At the r2SCAN+rVV10 level, Ba10N5Cl4F (R-3m) shows a formation energy per atom of -1.74 eV per atom. According to HSE, Sr3Ga2TaO9 (P-3m1, trigonal) has a largest magnitude of the magnetisation integrated over one O-centred atomic sphere of 0.31 μ_B. At the r²SCAN level, ZnAl (P4/nmm, tetragonal) shows an imaginary dielectric function ε_2 (interband only) at 0.5 eV of 93, an imaginary dielectric function ε_2 (interband only) at 0.75 eV of 139, an imaginary dielectric function ε_2 (interband only) at 1 eV of 71, an imaginary dielectric function ε_2 (interband only) at 1.25 eV of 32, an imaginary dielectric function ε_2 (interband only) at 1.5 eV of 17 and an imaginary dielectric function ε_2 (interband only) at 2 eV of 35. At the r²SCAN level, Sc4RuRh3 (Pmmm) shows an EFG V_zz (Ru) of -3.85 ×10²¹ V/m², a (V_xx − V_yy)/V_zz at the Ru site of 0.34, a magnitude of C_Q(Ru) of 42.8 MHz and a highest nuclear quadrupole resonance frequency of ruthenium of 12.6 MHz. At the r²SCAN level, Ni14IrGa (Amm2, orthorhombic) shows a magnetic moment on the iridium atom of 0.42 μ_B. At the r²SCAN level, Tm3Au3Sb4 (I-43d, cubic) shows a mean Bader effective charge Q_B of Tm of 1.74 e, a mean Bader effective charge Q_B of Au of -1.22 e and a mean Bader effective charge Q_B of Sb of -0.39 e. At the r²SCAN level, BiCuO2 (C2/m, monoclinic) shows a VB1–VB2 splitting of 0.03 eV. At the r2SCAN shifted to the HSE06 gap level, La2O2(CO3) (Ama2, orthorhombic) shows a static refractive index n(0) of 1.86, a clamped-ion dielectric permittivity ε(∞) of 3.46, a real part of the complex refractive index at 589 nm of 1.89, a long-wavelength birefringence of 0.062, a birefringence value (Δn) at λ = 589 nm of 0.064 and an Abbe number V_d of 45.